First-principles data

Task: estimate the harmonic transition-state theory on RPBE//rev-vdW-DF2 result for the reaction BHOC(CH3)(CHC(CH3)(O))* → BOC(CH3)(CHC(CH3)(O))* + H* on Pt(111) (remark: the saddle has no imaginary mode on a rigid slab).
Answer: log10 k_fwd (s⁻¹) at 200 °C 12.3, log10 k_fwd (s⁻¹) at 300 °C 12.4, log10 k_fwd (s⁻¹) at 400 °C 12.4 and log10 of the backward rate constant in site⁻¹ s⁻¹ at 300 °C and unit coverages 6.4

Task: estimate the ωB97M-V/SMD//B3LYP-D4 result for acid hydrolysis of the Sc–O bond in the Sc₂O₃ cluster model Sc(OH)F(H₂O)-OSc(OH)₂(H₂O) by aqueous H₃O⁺ (3 additional explicit water molecules, 1 M etchant, hydrolysis) (remark: this method missed its lab check; includes the metal's uptake of water; the metal may hold too few waters; forms with a further bridge, which can be much lower, were left out).
Answer: ΔG of the reactant complex vs. separated reactants (25 °C) -133.1 kJ mol⁻¹, transition-state Gibbs energy with respect to the separated reactants (Sc–O scission, 25 °C) -85.3 kJ mol⁻¹ and free energy of the product complex with respect to the isolated reactants at 25 °C -95.9 kJ mol⁻¹